DFT results

| crystal | symmetry | theory | remark | result |
|---|---|---|---|---|
| Li$_3$WO$_4$(OH) | P-1 | r²SCAN | - | B$_0$ 70 GPa |
| Cu$_2$RuWO$_6$ | P1 | r²SCAN | the magnetic order is undecided | maximum magnetic moment on an individual atom 0.87 Bohr magnetons; μ_0M_s 0.01 T; absolute spin polarisation at the Fermi level 16 % |
| strontium iodide | Pnma | r²SCAN | - | modulus of rigidity 8 GPa; Young's modulus (Y) 21 GPa |
| BaSrBe4P4 | Cmmm | r²SCAN | - | modulus of rigidity 47 GPa; Young's modulus (Y) 116 GPa |
| MnFeGa$_2$ | R-3m | r²SCAN | - | V/N 13.8 Å^3/atom |
| CoPtGa$_2$O$_6$ | P-1 | r²SCAN+U | - | mass density 7.31 g/cm3; energy relative to competing phases 55 meV atom⁻¹ |
| Th$_2$Mo$_2$O$_7$ | Fd-3m | r²SCAN+U | - | heat of formation -3.12 eV per atom |
| Fe$_3$Ga$_2$ | I4/mmm | r²SCAN | - | magnetic moment per atom 1.50 μB per atom |